Simulation summary

| crystal | symmetry | case | functional | result |
|---|---|---|---|---|
| Cd<sub>2</sub>Bi | P6<sub>3</sub>/mmc, #194 | at 6 GPa | DFT (PBE) | relative change in volume ΔV/V<sub>0</sub> -10.13 % |
| FeCo<sub>2</sub>PtAl<sub>8</sub> | P4/mmm, #123 | at 4 GPa | SCAN | atomic volume 14.7 Å^3/atom |